First-principles data

Within r²SCAN, D03 triiron aluminide(110) surface (8.1 Å film) is found to have an electronic density of states near the Fermi level (within about 0.2 eV) of 0.779 states/eV per atom, a near-EF spin polarization of -53.87 % and a highest spin magnetic moment among all atomic sites of 2.835 μB.
ScGaAlInO6 (R3) was studied in GGA-PBEsol, where its calculated Eg equals 2.90 eV.